{"compound": "LaO8P2V", "space_group": "C2", "method": "r2SCAN+U shifted to the HSE06 gap", "static refractive index n(0)": 1.75, "electronic part of the relative permittivity (εel)": 3.07, "index of refraction at 589 nm": 1.77, "optical anisotropy Δn in the long-wavelength limit": 0.071, "birefringence at 589 nm": 0.080, "Abbe number": 50}
{"compound": "BaCeRb2S4", "space_group": "Imma", "method": "r2SCAN+rVV10 shifted to the HSE06 gap", "static refractive index n(0)": 2.19, "electronic part of the relative permittivity (εel)": 4.79, "index of refraction at 589 nm": 2.51, "optical anisotropy Δn in the long-wavelength limit": 0.168, "birefringence at 589 nm": 0.335, "E_onset (direct absorption, α = 1/μm) [eV]": 2.17}
{"compound": "F4Hf", "space_group": "I41/amd", "measured": "F4Hf (C2/c): size of the birefringence 0.04 (at 589 nm)", "method": "r2SCAN shifted to the HSE06 gap", "static refractive index n(0)": 1.59, "electronic part of the relative permittivity (εel)": 2.53, "index of refraction at 589 nm": 1.60, "optical anisotropy Δn in the long-wavelength limit": 0.033, "birefringence at 589 nm": 0.034, "Abbe number": 92}
{"compound": "Br6InLiTh", "space_group": "P-31c", "method": "r2SCAN+rVV10 shifted to the HSE06 gap", "static refractive index n(0)": 1.94, "electronic part of the relative permittivity (εel)": 3.75, "index of refraction at 589 nm": 2.00, "optical anisotropy Δn in the long-wavelength limit": 0.003, "birefringence at 589 nm": 0.008, "Abbe number": 19}
{"compound": "Bi2Ga2O7Rb2", "space_group": "P-3m1", "method": "r2SCAN shifted to the HSE06 gap", "static refractive index n(0)": 1.81, "electronic part of the relative permittivity (εel)": 3.29, "index of refraction at 589 nm": 1.86, "optical anisotropy Δn in the long-wavelength limit": 0.033, "birefringence at 589 nm": 0.042, "Abbe number": 25}
{"compound": "rhombohedral AlBiO3", "method": "r2SCAN shifted to the HSE06 gap + spin-orbit coupling", "static refractive index n(0)": 2.35, "electronic part of the relative permittivity (εel)": 5.52, "index of refraction at 589 nm": 2.45, "optical anisotropy Δn in the long-wavelength limit": 0.066, "birefringence at 589 nm": 0.089, "Abbe number": 18}
{"compound": "GeO5RbU", "space_group": "C2/c", "method": "r2SCAN+U shifted to the HSE06 gap", "static refractive index n(0)": 1.84, "electronic part of the relative permittivity (εel)": 3.38, "index of refraction at 589 nm": 1.87, "optical anisotropy Δn in the long-wavelength limit": 0.068, "birefringence at 589 nm": 0.073, "Abbe number": 34}
{"compound": "BiCo3O8", "space_group": "P21", "method": "r2SCAN+U shifted to the HSE06 gap", "static refractive index n(0)": 2.68, "electronic part of the relative permittivity (εel)": 7.17, "index of refraction at 589 nm": 3.11, "optical anisotropy Δn in the long-wavelength limit": 0.058, "birefringence at 589 nm": 0.111, "E_onset (direct absorption, α = 1/μm) [eV]": 2.11}
{"compound": "RbK2Bi", "space_group": "Fm-3m", "method": "r2SCAN+rVV10 shifted to the HSE06 gap", "static refractive index n(0)": 2.75, "electronic part of the relative permittivity (εel)": 7.58, "index of refraction at 589 nm": 3.47, "E_onset (direct absorption, α = 1/μm) [eV]": 0.87, "calculated absorption onset relative to the band gap [eV]": 0.04, "E_onset (direct absorption, α = 10/μm) [eV]": 2.08}
{"compound": "GaReSi", "space_group": "P4/nmm", "method": "r2SCAN shifted to the HSE06 gap + spin-orbit coupling", "static refractive index n(0)": 4.30, "electronic part of the relative permittivity (εel)": 18.5, "index of refraction at 589 nm": 4.91, "optical anisotropy Δn in the long-wavelength limit": 0.288, "birefringence at 589 nm": 1.091, "E_onset (direct absorption, α = 1/μm) [eV]": 1.09}
{"compound": "F6HgIrTl", "space_group": "P-31c", "method": "r2SCAN shifted to the HSE06 gap + spin-orbit coupling", "static refractive index n(0)": 1.91, "electronic part of the relative permittivity (εel)": 3.66, "index of refraction at 589 nm": 2.56, "optical anisotropy Δn in the long-wavelength limit": 0.301, "birefringence at 589 nm": 1.076, "E_onset (direct absorption, α = 1/μm) [eV]": 2.22}
{"compound": "LiTl(BF4)2", "space_group": "R-3", "method": "r2SCAN shifted to the HSE06 gap", "static refractive index n(0)": 1.48, "electronic part of the relative permittivity (εel)": 2.20, "index of refraction at 589 nm": 1.50, "optical anisotropy Δn in the long-wavelength limit": 0.004, "birefringence at 589 nm": 0.004, "Abbe number": 59}
{"compound": "AgBi2CuSe4", "space_group": "Pmn21", "method": "r2SCAN+rVV10 shifted to the HSE06 gap", "static refractive index n(0)": 3.33, "electronic part of the relative permittivity (εel)": 11.1, "index of refraction at 589 nm": 4.08, "optical anisotropy Δn in the long-wavelength limit": 0.373, "birefringence at 589 nm": 0.400, "E_onset (direct absorption, α = 1/μm) [eV]": 1.27}
{"compound": "CeCu2Se5Sr2", "space_group": "C2/m", "method": "r2SCAN shifted to the HSE06 gap", "static refractive index n(0)": 2.83, "electronic part of the relative permittivity (εel)": 7.99, "index of refraction at 589 nm": 2.76, "optical anisotropy Δn in the long-wavelength limit": 0.433, "birefringence at 589 nm": 0.227, "E_onset (direct absorption, α = 1/μm) [eV]": 1.29}
{"compound": "P5Sc", "space_group": "P21/m", "method": "r2SCAN shifted to the HSE06 gap", "static refractive index n(0)": 3.61, "electronic part of the relative permittivity (εel)": 13.0, "index of refraction at 589 nm": 4.24, "optical anisotropy Δn in the long-wavelength limit": 0.193, "birefringence at 589 nm": 0.653, "E_onset (direct absorption, α = 1/μm) [eV]": 1.26}
{"compound": "Ce2Na3Se6Ti", "space_group": "C2/m", "method": "r2SCAN+rVV10 shifted to the HSE06 gap", "static refractive index n(0)": 2.30, "electronic part of the relative permittivity (εel)": 5.28, "index of refraction at 589 nm": 2.53, "optical anisotropy Δn in the long-wavelength limit": 0.178, "birefringence at 589 nm": 0.330, "E_onset (direct absorption, α = 1/μm) [eV]": 2.18}
{"compound": "C24H26N2O14Zn2", "space_group": "P-1", "method": "r2SCAN+rVV10 shifted to the HSE06 gap", "static refractive index n(0)": 1.73, "electronic part of the relative permittivity (εel)": 3.00, "index of refraction at 589 nm": 1.78, "optical anisotropy Δn in the long-wavelength limit": 0.286, "birefringence at 589 nm": 0.326, "E_onset (direct absorption, α = 1/μm) [eV]": 2.46}
{"compound": "Co2Te3O8", "space_group": "C2/c", "method": "r2SCAN+U shifted to the HSE06 gap", "static refractive index n(0)": 2.05, "electronic part of the relative permittivity (εel)": 4.18, "index of refraction at 589 nm": 2.11, "optical anisotropy Δn in the long-wavelength limit": 0.124, "birefringence at 589 nm": 0.139, "Abbe number": 24}
{"compound": "Br6CaGe2", "space_group": "C2/m", "method": "r2SCAN+rVV10 shifted to the HSE06 gap", "static refractive index n(0)": 2.21, "electronic part of the relative permittivity (εel)": 4.91, "index of refraction at 589 nm": 2.33, "optical anisotropy Δn in the long-wavelength limit": 0.090, "birefringence at 589 nm": 0.109, "Abbe number": 14}
{"compound": "BiITe", "space_group": "P63mc", "measured": "BiITe (P3m1): electronic permittivity 19 (in the basal plane)", "method": "r2SCAN+rVV10 shifted to the HSE06 gap", "static refractive index n(0)": 3.32, "electronic part of the relative permittivity (εel)": 11.0, "index of refraction at 589 nm": 4.37, "optical anisotropy Δn in the long-wavelength limit": 0.198, "birefringence at 589 nm": 0.718, "E_onset (direct absorption, α = 1/μm) [eV]": 1.78}
{"compound": "AcAtH2", "space_group": "P-3m1", "method": "r2SCAN shifted to the HSE06 gap + spin-orbit coupling", "static refractive index n(0)": 2.31, "electronic part of the relative permittivity (εel)": 5.33, "index of refraction at 589 nm": 2.45, "optical anisotropy Δn in the long-wavelength limit": 0.030, "birefringence at 589 nm": 0.044, "E_onset (direct absorption, α = 1/μm) [eV]": 3.08}
{"compound": "AuRhS2", "space_group": "P2/c", "method": "r2SCAN shifted to the HSE06 gap", "static refractive index n(0)": 3.64, "electronic part of the relative permittivity (εel)": 13.3, "index of refraction at 589 nm": 4.64, "optical anisotropy Δn in the long-wavelength limit": 0.384, "birefringence at 589 nm": 1.021, "E_onset (direct absorption, α = 1/μm) [eV]": 1.04}
{"compound": "K3GaSb2", "space_group": "Ibam", "method": "r2SCAN+rVV10 shifted to the HSE06 gap", "static refractive index n(0)": 2.81, "electronic part of the relative permittivity (εel)": 7.88, "index of refraction at 589 nm": 3.24, "optical anisotropy Δn in the long-wavelength limit": 0.228, "birefringence at 589 nm": 0.703, "E_onset (direct absorption, α = 1/μm) [eV]": 1.44}
{"compound": "MgNiO4Pd", "space_group": "Imma", "method": "r2SCAN+U shifted to the HSE06 gap", "static refractive index n(0)": 2.35, "electronic part of the relative permittivity (εel)": 5.52, "index of refraction at 589 nm": 2.55, "optical anisotropy Δn in the long-wavelength limit": 0.168, "birefringence at 589 nm": 0.218, "E_onset (direct absorption, α = 1/μm) [eV]": 2.14}
{"compound": "Cs2YbCl4", "space_group": "I4/mmm", "method": "r2SCAN shifted to the HSE06 gap + spin-orbit coupling", "static refractive index n(0)": 1.66, "electronic part of the relative permittivity (εel)": 2.76, "index of refraction at 589 nm": 1.72, "optical anisotropy Δn in the long-wavelength limit": 0.029, "birefringence at 589 nm": 0.058, "E_onset (direct absorption, α = 1/μm) [eV]": 2.59}
{"compound": "Cl3H4NPb", "space_group": "R3", "method": "r2SCAN shifted to the HSE06 gap", "static refractive index n(0)": 1.83, "electronic part of the relative permittivity (εel)": 3.36, "index of refraction at 589 nm": 1.90, "optical anisotropy Δn in the long-wavelength limit": 0.047, "birefringence at 589 nm": 0.058, "Abbe number": 16}
{"compound": "Ba3CdO8Ti2", "space_group": "P-3m1", "method": "r2SCAN shifted to the HSE06 gap", "static refractive index n(0)": 1.94, "electronic part of the relative permittivity (εel)": 3.77, "index of refraction at 589 nm": 1.98, "optical anisotropy Δn in the long-wavelength limit": 0.094, "birefringence at 589 nm": 0.100, "Abbe number": 36}
{"compound": "rhombohedral perovskite CuLaO3", "method": "r2SCAN shifted to the HSE06 gap", "static refractive index n(0)": 3.23, "electronic part of the relative permittivity (εel)": 10.4, "index of refraction at 589 nm": 4.51, "optical anisotropy Δn in the long-wavelength limit": 0.053, "birefringence at 589 nm": 0.118, "E_onset (direct absorption, α = 1/μm) [eV]": 2.35}
{"compound": "F5OSSm3", "space_group": "Pm", "method": "r2SCAN shifted to the HSE06 gap", "static refractive index n(0)": 1.88, "electronic part of the relative permittivity (εel)": 3.54, "index of refraction at 589 nm": 1.92, "optical anisotropy Δn in the long-wavelength limit": 0.073, "birefringence at 589 nm": 0.084, "Abbe number": 36}
{"compound": "weberite-type La3O7Ta", "method": "r2SCAN shifted to the HSE06 gap", "static refractive index n(0)": 2.05, "electronic part of the relative permittivity (εel)": 4.20, "index of refraction at 589 nm": 2.09, "optical anisotropy Δn in the long-wavelength limit": 0.021, "birefringence at 589 nm": 0.023, "Abbe number": 36}
{"compound": "Ba2HoRuO6", "space_group": "Fm-3m", "method": "r2SCAN shifted to the HSE06 gap", "remark": "4f levels left out", "static refractive index n(0)": 2.26, "electronic part of the relative permittivity (εel)": 5.12, "index of refraction at 589 nm": 2.41, "E_onset (direct absorption, α = 1/μm) [eV]": 2.91, "calculated absorption onset relative to the band gap [eV]": 0.72, "E_onset (direct absorption, α = 10/μm) [eV]": 3.00}
{"compound": "CuNa5O2Te", "space_group": "P4/mmm", "method": "r2SCAN shifted to the HSE06 gap", "static refractive index n(0)": 1.88, "electronic part of the relative permittivity (εel)": 3.55, "index of refraction at 589 nm": 1.98, "optical anisotropy Δn in the long-wavelength limit": 0.035, "birefringence at 589 nm": 0.039, "Abbe number": 12}